DFT results

| formula | system | method | remark | result |
|---|---|---|---|---|
| amorphous SiO2 surface with an OH density of 4.1 nm⁻² | reaction Mo(CO)6 → Mo(CO)5* + CO at a full inhibitor layer of bis(dimethylamino)dimethylsilane (bound by SiMe2(NMe2)2 + H* → SiC4H12N* + C2H7N; 2.1 per nm²), 1.45 nm² supercell | r²SCAN+rVV10 | one patch of a glass that a learned potential made; the slab has a lower form | reacting Mo-O distance at the transition state 2.98 Å; reacting Mo-C distance at the transition state 3.04 Å |
| amorphous Al2O3 with 7.2 OH per nm² | reaction [C2H3O2]* + Mo(PhEt)2 → [C2H3O2]Mo(PhEt)* + PhEt (Mo(PhEt)2 = bis(ethylbenzene)molybdenum) at a full inhibitor layer of acetic acid (bound by AcOH + OH* → C2H3O2* + H2O; 5.4 per nm²), less one molecule per cell,, 1.11 nm² cell | r²SCAN+rVV10 | an unconfirmed saddle; one patch of a glass that a learned potential made; the reference layer relaxed to a lower form; the slab has a lower form | reacting Mo-O distance at the transition state 2.62 Å; reacting Mo-C distance at the transition state (shortest of 6) 2.26 Å; reacting Mo-C distance at the transition state (longest of 6) 2.98 Å |